Calculated properties

We ran r2SCAN on triclinic SrSe₂O₅ (strontium diselenite) (space group P1̄) and found that its modulus of rigidity (G) is 19 GPa and its modulus of elasticity is 49 GPa.
We ran r2SCAN on HfWRe (space group Cmcm) (no spin) and found that its density is 17.94 g/cm^3, its crystal binding energy relative to isolated atoms is 7.56 eV per atom and its density of states at the Fermi energy is 0.389 per eV per atom.
We ran RPBE on the tetragonal CdPt₅P (111) surface (space group P4/mmm) (slab: large) and found that its DFT (RPBE) adsorption energy for C* is 1.69 eV, its DFT (RPBE) adsorption energy for O* is 0.12 eV and its difference in energy of adsorption (C minus O) at the GGA-RPBE level is 1.565 eV.
We ran LDA on the orthorhombic AlTi₃N (010) surface (space group Cmcm) and found that its surface energy per unit area is 2.43 J/m^2.